First-principles data

Within scalar-relativistic LDA, a single gas-phase pair of neutral Mn and Ge atoms (lowest state found, impact parameter b = 0, vs. E_cm) (remark: not checked against measurements) is found to have a minimum internuclear distance at a collision energy of 1000 eV of 0.537 Å and a minimum internuclear distance at a collision energy of 3000 eV of 0.3805 Å.
Within scalar-relativistic r2SCAN, a single gas-phase pair of neutral Ag and Pt atoms (lowest state found, impact parameter b = 0, vs. E_cm) (remark: not checked against measurements; lacks spin-orbit coupling, which matters here) is found to have a minimum internuclear distance at a collision energy of 1 eV of 1.967 Å, a minimum internuclear distance at a collision energy of 3 eV of 1.879 Å, a minimum internuclear distance at a collision energy of 10 eV of 1.707 Å, a minimum internuclear distance at a collision energy of 30 eV of 1.495 Å and a minimum internuclear distance at a collision energy of 100 eV of 1.231 Å.
a single gas-phase pair of neutral Be and Co atoms (lowest state found, impact parameter b = 0, vs. E_cm) was studied in scalar-relativistic MP2 (remark: not checked against measurements; far from CCSD(T), as second order isn't enough), where its minimum internuclear distance at a collision energy of 10 eV equals 1.069 Å.
a single gas-phase pair of neutral Al and La atoms (lowest state found, impact parameter b = 0, vs. E_cm) was studied in scalar-relativistic ωB97M-V (remark: not checked against measurements), where its minimum internuclear distance at a collision energy of 1 eV equals 2.058 Å, its minimum internuclear distance at a collision energy of 3 eV equals 1.913 Å, its minimum internuclear distance at a collision energy of 10 eV equals 1.675 Å, its minimum internuclear distance at a collision energy of 30 eV equals 1.415 Å, its minimum internuclear distance at a collision energy of 100 eV equals 1.090 Å and its minimum internuclear distance at a collision energy of 300 eV equals 0.795 Å.
Within scalar-relativistic CCSD(T), a single gas-phase pair of neutral Ca and Sb atoms (lowest state found, impact parameter b = 0, vs. E_cm) (remark: not checked against measurements) is found to have a minimum internuclear distance at a collision energy of 1 eV of 2.299 Å, a minimum internuclear distance at a collision energy of 3 eV of 2.103 Å, a minimum internuclear distance at a collision energy of 10 eV of 1.777 Å, a minimum internuclear distance at a collision energy of 30 eV of 1.469 Å, a minimum internuclear distance at a collision energy of 100 eV of 1.147 Å and a minimum internuclear distance at a collision energy of 300 eV of 0.857 Å.
a single gas-phase pair of neutral Nb and W atoms (lowest state found, impact parameter b = 0, vs. E_cm) was studied in scalar-relativistic MP2 (remark: not checked against measurements), where its minimum internuclear distance at a collision energy of 300 eV equals 0.933 Å, its minimum internuclear distance at a collision energy of 1000 eV equals 0.705 Å and its minimum internuclear distance at a collision energy of 3000 eV equals 0.520 Å.
Within scalar-relativistic MP2, an isolated pair of neutral Y and Nb atoms (lowest electronic state found, head-on collision, by centre-of-mass energy) (remark: not checked against measurements; less sure, as one determinant describes the pair poorly; far from CCSD(T), as second order isn't enough) is found to have a minimum internuclear distance at a collision energy of 1 eV of 1.789 Å and a minimum internuclear distance at a collision energy of 3 eV of 1.718 Å.
Within scalar-relativistic PBE0, a single gas-phase pair of neutral Tc and Sn atoms (lowest state found, impact parameter b = 0, vs. E_cm) (remark: not checked against measurements) is found to have a minimum internuclear distance at a collision energy of 1 eV of 1.976 Å, a minimum internuclear distance at a collision energy of 3 eV of 1.893 Å, a minimum internuclear distance at a collision energy of 10 eV of 1.722 Å, a minimum internuclear distance at a collision energy of 30 eV of 1.498 Å, a minimum internuclear distance at a collision energy of 100 eV of 1.208 Å and a minimum internuclear distance at a collision energy of 300 eV of 0.947 Å.
a single gas-phase pair of neutral Ge and Sb atoms (lowest state found, impact parameter b = 0, vs. E_cm) was studied in scalar-relativistic PBE0 (remark: not checked against measurements), where its minimum internuclear distance at a collision energy of 1 eV equals 1.871 Å, its minimum internuclear distance at a collision energy of 3 eV equals 1.789 Å, its minimum internuclear distance at a collision energy of 10 eV equals 1.620 Å, its minimum internuclear distance at a collision energy of 30 eV equals 1.398 Å, its minimum internuclear distance at a collision energy of 100 eV equals 1.126 Å and its minimum internuclear distance at a collision energy of 300 eV equals 0.895 Å.
an isolated pair of neutral S and Sb atoms (lowest electronic state found, head-on collision, by centre-of-mass energy) was studied in scalar-relativistic CCSD(T) (remark: not checked against measurements), where its minimum internuclear distance at a collision energy of 1000 eV equals 0.577 Å.
Within scalar-relativistic PBE0, an isolated pair of neutral Co and Rb atoms (lowest electronic state found, head-on collision, by centre-of-mass energy) (remark: not checked against measurements) is found to have a minimum internuclear distance at a collision energy of 1 eV of 2.016 Å, a minimum internuclear distance at a collision energy of 3 eV of 1.786 Å, a minimum internuclear distance at a collision energy of 10 eV of 1.513 Å, a minimum internuclear distance at a collision energy of 30 eV of 1.268 Å, a minimum internuclear distance at a collision energy of 100 eV of 1.010 Å and a minimum internuclear distance at a collision energy of 300 eV of 0.800 Å.
a single gas-phase pair of neutral Mg and S atoms (lowest state found, impact parameter b = 0, vs. E_cm) was studied in scalar-relativistic LDA (remark: not checked against measurements), where its minimum internuclear distance at a collision energy of 1 eV equals 1.625 Å, its minimum internuclear distance at a collision energy of 3 eV equals 1.546 Å, its minimum internuclear distance at a collision energy of 10 eV equals 1.375 Å, its minimum internuclear distance at a collision energy of 30 eV equals 1.122 Å, its minimum internuclear distance at a collision energy of 100 eV equals 0.819 Å and its minimum internuclear distance at a collision energy of 300 eV equals 0.599 Å.
Within scalar-relativistic MP2, an isolated pair of neutral H and Rb atoms (lowest electronic state found, head-on collision, by centre-of-mass energy) (remark: not checked against measurements) is found to have a minimum internuclear distance at a collision energy of 3000 eV of 0.0918 Å.
Within scalar-relativistic PBE0, a single gas-phase pair of neutral Si and Mo atoms (lowest state found, impact parameter b = 0, vs. E_cm) (remark: not checked against measurements) is found to have a minimum internuclear distance at a collision energy of 1 eV of 1.758 Å, a minimum internuclear distance at a collision energy of 3 eV of 1.668 Å, a minimum internuclear distance at a collision energy of 10 eV of 1.492 Å, a minimum internuclear distance at a collision energy of 30 eV of 1.275 Å, a minimum internuclear distance at a collision energy of 100 eV of 1.010 Å and a minimum internuclear distance at a collision energy of 300 eV of 0.760 Å.
Within scalar-relativistic ωB97M-V, a single gas-phase pair of neutral He and V atoms (lowest state found, impact parameter b = 0, vs. E_cm) (remark: not checked against measurements) is found to have a minimum internuclear distance at a collision energy of 1 eV of 1.565 Å, a minimum internuclear distance at a collision energy of 3 eV of 1.306 Å, a minimum internuclear distance at a collision energy of 10 eV of 1.049 Å, a minimum internuclear distance at a collision energy of 30 eV of 0.804 Å, a minimum internuclear distance at a collision energy of 100 eV of 0.545 Å and a minimum internuclear distance at a collision energy of 300 eV of 0.366 Å.
Within scalar-relativistic PBE0, a single gas-phase pair of neutral Ag and Pb atoms (lowest state found, impact parameter b = 0, vs. E_cm) (remark: not checked against measurements; lacks spin-orbit coupling, which matters here) is found to have a minimum internuclear distance at a collision energy of 1 eV of 2.100 Å, a minimum internuclear distance at a collision energy of 3 eV of 1.985 Å, a minimum internuclear distance at a collision energy of 10 eV of 1.784 Å, a minimum internuclear distance at a collision energy of 30 eV of 1.552 Å and a minimum internuclear distance at a collision energy of 100 eV of 1.278 Å.